Crystal  Method  Remark  Result
Co monomer at an A step (square microfacet) on Ag(111)  RPBE  the same calculation in r2SCAN+rVV10 missed its lab check on barriers  diffusion barrier for hops on the terrace above the step 0.057 eV; activation energy for adatom hopping along the foot of the step 0.350 eV; hopping barrier for interlayer transport down the step, measured from the upper-edge site 0.422 eV; Ehrlich-Schwoebel (ES) barrier, hopping mechanism, as descent saddle minus terrace saddle 0.354 eV; push-out barrier for step descent, from the upper edge 0.161 eV; ES barrier for descent by exchange, E_saddle(step) − E_saddle(terrace) 0.093 eV
Ni monomer at an A step (square microfacet) on Pt(111)  GGA-PBEsol  the same calculation in r2SCAN+rVV10 missed its lab check on barriers  diffusion barrier for hops on the terrace above the step 0.239 eV; hopping barrier for interlayer transport down the step, measured from the upper-edge site 0.483 eV; Ehrlich-Schwoebel (ES) barrier, hopping mechanism, as descent saddle minus terrace saddle 0.132 eV; push-out barrier for step descent, from the upper edge 0.448 eV; ES barrier for descent by exchange, E_saddle(step) − E_saddle(terrace) 0.096 eV
a single Cu adatom at a B step (with a triangular microfacet) of Zr(0001)  RPBE  the same calculation in r2SCAN+rVV10 missed its lab check on barriers; the program warned about an electronic state; the slab's magnetism may be an artefact  diffusion barrier for hops on the terrace above the step 0.057 eV; activation energy for adatom hopping along the foot of the step 0.234 eV; hopping barrier for interlayer transport down the step, measured from the upper-edge site 0.649 eV; Ehrlich-Schwoebel (ES) barrier, hopping mechanism, as descent saddle minus terrace saddle 0.608 eV; push-out barrier for step descent, from the upper edge 0.377 eV; ES barrier for descent by exchange, E_saddle(step) − E_saddle(terrace) 0.336 eV
Pt monomer at an A step (square microfacet) on Al(111)  RPBE  the same calculation in r2SCAN+rVV10 missed its lab check on barriers; the adatom is metastable, as it's lower once it enters or rearranges the surface; it may sink or react before it hops  diffusion barrier for hops on the terrace above the step 0.122 eV; activation energy for adatom hopping along the foot of the step 0.648 eV
a single Sb adatom at a close-packed step of Ta(110)  r2SCAN+rVV10  this method missed its lab check on barriers; the program warned about an electronic state; the slab's magnetism may be an artefact  diffusion barrier for hops on the terrace above the step 0.385 eV; hopping barrier for interlayer transport down the step, measured from the upper-edge site 1.030 eV; Ehrlich-Schwoebel (ES) barrier, hopping mechanism, as descent saddle minus terrace saddle 0.644 eV; push-out barrier for step descent, from the upper edge 0.854 eV; ES barrier for descent by exchange, E_saddle(step) − E_saddle(terrace) 0.468 eV
W monomer at an A step (square microfacet) on Rh(111)  GGA-PBEsol  the same calculation in r2SCAN+rVV10 missed its lab check on barriers; the adatom is metastable, as it's lower once it enters or rearranges the surface  diffusion barrier for hops on the terrace above the step 0.451 eV; activation energy for adatom hopping along the foot of the step 0.915 eV; hopping barrier for interlayer transport down the step, measured from the upper-edge site 1.451 eV; Ehrlich-Schwoebel (ES) barrier, hopping mechanism, as descent saddle minus terrace saddle 1.130 eV; push-out barrier for step descent, from the upper edge 0.231 eV; ES barrier for descent by exchange, E_saddle(step) − E_saddle(terrace) -0.091 eV
single Ir adatom at a B step (with a triangular microfacet) of fcc Co(111)  RPBE  the same calculation in r2SCAN+rVV10 missed its lab check on barriers; the adatom is metastable, as it's lower once it enters or rearranges the surface  diffusion barrier for hops on the terrace above the step 0.134 eV; activation energy for adatom hopping along the foot of the step 0.397 eV; hopping barrier for interlayer transport down the step, measured from the upper-edge site 0.996 eV; Ehrlich-Schwoebel (ES) barrier, hopping mechanism, as descent saddle minus terrace saddle 0.812 eV; push-out barrier for step descent, from the upper edge 0.070 eV; ES barrier for descent by exchange, E_saddle(step) − E_saddle(terrace) -0.113 eV
Ni monomer at an A step (square microfacet) on Ir(111)  GGA-PBEsol  the same calculation in r2SCAN+rVV10 missed its lab check on barriers; functionals disagree on its spin  diffusion barrier for hops on the terrace above the step 0.213 eV; activation energy for adatom hopping along the foot of the step 0.876 eV; hopping barrier for interlayer transport down the step, measured from the upper-edge site 0.447 eV; Ehrlich-Schwoebel (ES) barrier, hopping mechanism, as descent saddle minus terrace saddle 0.119 eV; push-out barrier for step descent, from the upper edge 1.085 eV; ES barrier for descent by exchange, E_saddle(step) − E_saddle(terrace) 0.758 eV
isolated magnesium adatom at a B step on Mg(0001)  r2SCAN+rVV10  this method missed its lab check on barriers  diffusion barrier for hops on the terrace above the step 0.011 eV; activation energy for adatom hopping along the foot of the step 0.148 eV; hopping barrier for interlayer transport down the step, measured from the upper-edge site 0.131 eV; Ehrlich-Schwoebel (ES) barrier, hopping mechanism, as descent saddle minus terrace saddle 0.119 eV; push-out barrier for step descent, from the upper edge 0.004 eV; ES barrier for descent by exchange, E_saddle(step) − E_saddle(terrace) -0.007 eV